Simulation summary

* tetragonal HfZrO₄ [P-4m2, tetragonal], neutral vacant O site (next to 2 Zr), 24-atom host supercell, chemical potentials taken from the elemental phases: DFT-PBE E_f 5.9 eV